Calculated properties

Q: What does r²SCAN on HSE06 geometries give for a vacancy–Hf defect pair (Vac_O–Hf_La) in hexagonal lanthana (space group #164) (charge -2, spin 3/2, on the O site with 4 La at a mean 2.39 Å, about C3v symmetry, nucleus: La with 7 O at 2.39 to 2.79 Å, 3.87 Å from the atom with the most spin, mean of 3 alike) (remark: hardly checked against measurements for such a metal; the ground state is unsure; the orbital term is left out, and may be large; the isotropic part lacks core polarization)?
A: The ¹³⁹La Fermi contact hyperfine coupling is 0.57 MHz and the anisotropic HF constant b of ¹³⁹La (defined by A∥ = a + 2b) is 0.69 MHz.